- PtPdAgB(11-20) surface (R3m), 9.2 Å slab: PBEsol surface energy 1.6 J/m2